First-principles data

1. Y3CuZn2 (P4/mmm): HSE06 wavenumber of the lowest-lying optical phonon at the Brillouin zone centre (negative if imaginary) 75.02 cm-1
2. tetragonal Mg4NiZn3 (P4/mmm, No. 123): SevenNet-l3i5 (machine-learned potential) (remark: doubtful: it relaxed to a cell whose proportions differ from the given one's by over 8%) wavenumber of the lowest-lying optical phonon at the Brillouin zone centre (negative if imaginary) 56.19 cm-1